First-principles data

Compound; System; Method; Remark; Energy change of the surface reaction, each species adsorbed on its own [eV]
reaction HN(CH3)2* → N(CH3)2* + H* on Si-terminated tetragonal MoSi2(112) precovered with 2.4 N(CH3)2 per nm²; 1.24 nm² of surface per periodic cell; rev-vdW-DF2; not checked against measurements; -0.16